Simulation summary

* Zr2WTi2C5 in R3m, R3m order with 12% unlike pairs: PBEsol bulk modulus 274 GPa
* AgNa$_4$Cl$_5$ (silver sodium chloride) in Immm, #71: PET-OMAD-S+D3(BJ) (machine-learned potential) bulk modulus 36 GPa
* Au$_3$La$_3$AsP$_2$H$_3$ in R3, #146: r²SCAN bulk modulus 87 GPa
* Nb2Ti3Cu4 in P-3m1, on the lattice of Nb2Ti3Mo4: SevenNet-l3i5 (machine-learned potential) bulk modulus 86 GPa
* Hg$_4$SSe$_3$ in Pmm2, #25: Stillinger-Weber (force field) bulk modulus 55 GPa
* Rh-Co compound RhCo$_3$ in Imm2, #44: PBEsol bulk modulus 241 GPa
* SnCdAg$_2$STe$_3$ in Cc, #9: r²SCAN bulk modulus 42 GPa
* Sn$_2$As$_2$Se$_5$ in P-3m1, #164: rev-vdW-DF2 bulk modulus 45 GPa
* Cu-Ni-Al compound Cu$_4$NiAl$_5$ in P4/mmm, #123: PBEsol bulk modulus 140 GPa
* Sr-Ru-Pd-Zn compound Sr$_2$RuPdZn in Imm2, #44: MACE-MPA-0 (machine-learned potential) bulk modulus 53 GPa
* A15 SnTa$_3$: PBEsol bulk modulus 193 GPa
* Sr2Au3ZnGa4 in P-4m2: PBEsol bulk modulus 76 GPa